Calculated properties

r2SCAN on HSE06 geometries run on monoclinic hafnium oxide, F_{O}-Nb_{Hf}, q = -1, S = 1/2, 3-fold coordinated O site with a mean Hf–O distance of 2.08 Å, approximate C1 symmetry (remark: this charge is never the stable one) finished: summed spin population Σρ(F) = 0.02 electrons, summed spin population Σρ(Hf) = -0.10 electrons, summed spin population Σρ(Nb) = 0.94 electrons, summed spin population Σρ(O) = 0.14 electrons